Calculations on monoclinic Tl₂BiPuSe₄ (P2/m, no. 10) with r2SCAN+rVV10 yield an electron mass 4° off the [101] direction of 0.21 mₑ, a b-axis electron effective mass of 0.26 mₑ and an electron mass 9° off the [101̄] direction of 1.7 mₑ.
Calculations on monoclinic Ge₂Nb₂O₇ (P2₁, no. 4) with r2SCAN yield an electron effective mass along the a axis of 0.90 mₑ, a b-axis electron effective mass of 5.2 mₑ and an effective electron mass along c* of 21 mₑ.
Calculations on tetragonal Ba₂YNbO₆ (I4/m, no. 87) with r2SCAN yield an in-plane (ab) electron effective mass of 1.0 mₑ and an electron effective mass along c of 0.57 mₑ.
Calculations on triclinic Rb₂KHgF₆ (P1̄, no. 2) with r2SCAN yield an electron effective mass at 18° from the c axis of 5.2 mₑ and an effective mass of electrons at an angle of 19° to the crystallographic a axis of 6.5 mₑ.
Calculations on rhombohedral Na₃Er₃ZrS₈ (R3̄m, no. 166) with r2SCAN yield an in-plane (ab) electron effective mass of 0.68 mₑ and an electron effective mass along c of 1.7 mₑ.
With r2SCAN, we obtain for monoclinic Ba₃B₁₀O₁₇Br₂ (C2/c, no. 15) an effective mass of electrons at an angle of 14° to the crystallographic a axis of 0.53 mₑ and an electron effective mass perpendicular to that direction of 0.65 mₑ.
With r2SCAN+U, we obtain for tetragonal CrNbO₄ (I4̄m2, no. 119) an in-plane (ab) electron effective mass of 0.38 mₑ and an electron effective mass along c of 20 mₑ.
With r2SCAN, we obtain for rhombohedral Rb₂La₂IrO₇ (R3̄c, no. 167) an in-plane (ab) electron effective mass of 7.1 mₑ.
Calculations on monoclinic C₁₂H₂₂BN (P2₁, no. 4) with r2SCAN+rVV10 yield an electron mass 3° off the [101] direction of 1.6 mₑ, a b-axis electron effective mass of 2.6 mₑ and an electron mass 8° off the [101̄] direction of 7.1 mₑ.
With r2SCAN, we obtain for CdRu2O6 (P-31m) an in-plane (ab) electron effective mass of 1.1 mₑ and an electron effective mass along c of 2.4 mₑ.
Calculations on rhombohedral Na₂MgMnCl₆ (R3, no. 146) with r2SCAN+U yield an in-plane (ab) electron effective mass of 10 mₑ.
With r2SCAN+rVV10, we obtain for OsBrCl6 (C2/c) an electron mass 8° off the [101] direction of 13 mₑ.
With r2SCAN, we obtain for orthorhombic CaLaCuSeS₂ (Cmcm, no. 63) an electron effective mass along the a axis of 0.48 mₑ, an electron effective mass along c of 1.2 mₑ and a b-axis electron effective mass of 2.0 mₑ.
Calculations on triclinic RbKCrO₃ (P1̄, no. 2) with r2SCAN+U yield an electron mass 21° off the [11̄1] direction of 1.9 mₑ, an electron mass 7° off the [111̄] direction of 6.4 mₑ and an electron mass 8° off the [011] direction of 13 mₑ.
With r2SCAN+U, we obtain for tetragonal Ba₂MnO₄ (I4/mmm, no. 139) an in-plane (ab) electron effective mass of 0.29 mₑ.
With r2SCAN, we obtain for rhombohedral Ra₃(AsO₄)₂ (R3̄m, no. 166) an in-plane (ab) electron effective mass of 0.37 mₑ and an electron effective mass along c of 0.32 mₑ.
Calculations on Li2AcReN4 (Pmn21) with r2SCAN yield an electron effective mass along c of 1.4 mₑ, a b-axis electron effective mass of 4.0 mₑ and an electron effective mass along the a axis of 5.1 mₑ.
With r2SCAN+rVV10, we obtain for monoclinic Rb₂Sm₂ZrSe₆ (C2/m, no. 12) a b-axis electron effective mass of 0.41 mₑ, an electron mass in a direction 6° away from the perpendicular to the b–c plane of 0.83 mₑ and an electron effective mass at 6° from the c axis of 1.8 mₑ.
Calculations on C11H11CdNO5 (P-1) with r2SCAN+rVV10 yield an electron effective mass along c of 12 mₑ.
Calculations on monoclinic BS₂F₃ (C2/c, no. 15) with r2SCAN+rVV10 yield an electron effective mass at 16° from the c axis of 1.5 mₑ, a b-axis electron effective mass of 2.6 mₑ and an electron mass in a direction 16° away from the perpendicular to the b–c plane of 3.8 mₑ.
With r2SCAN, we obtain for monoclinic Tl₂PbRuF₈ (P2/m, no. 10) an electron effective mass along c of 16 mₑ.
Calculations on monoclinic Rb₂NaInI₄ (P2/m, no. 10) with r2SCAN+rVV10 yield a b-axis electron effective mass of 0.38 mₑ, an electron effective mass at 4° from the c axis of 0.50 mₑ and an electron mass in a direction 4° away from the perpendicular to the b–c plane of 2.3 mₑ.
Calculations on orthorhombic Cs₂PdAs₂ (Cmcm, no. 63) with r2SCAN+rVV10 yield an electron effective mass along the a axis of 0.54 mₑ, an electron effective mass along c of 0.96 mₑ and a b-axis electron effective mass of 1.4 mₑ.
Calculations on monoclinic Ga₂I₃ (P2₁/c, no. 14) with r2SCAN+rVV10 yield an electron mass in a direction 26° away from the perpendicular to the b–c plane of 2.2 mₑ, a b-axis electron effective mass of 2.5 mₑ and an electron mass 6° off the [101̄] direction of 2.8 mₑ.